Simulation summary

Within r2SCAN + SOC, monoclinic cesium thallium bromide (Cs2TlBr3) (C2/m, No. 12) is found to have a r2SCAN-calculated gap including spin-orbit effects of 3.84 eV.
orthorhombic Ca-Sc-Pt-Ga compound CaScPt2Ga4 (Amm2, No. 38) was studied in r2SCAN, where its real permittivity ε′ at 633 nm equals -0.43 and its Im(ε) at 633 nm equals 19.
triclinic C17H13F3O2S (P-1, No. 2) was studied in r2SCAN+rVV10, where its average Bader charge of C equals 0.17 e, its average Bader charge of H equals 0.11 e, its average Bader charge of O equals -1.23 e, its average Bader charge of S equals 0.24 e and its average Bader charge of F equals -0.68 e.
hexagonal zirconium nickel carbide (Zr4NiC3) (P6_3/mmc, No. 194) was studied in r2SCAN, where its formation enthalpy equals -0.79 eV atom⁻¹.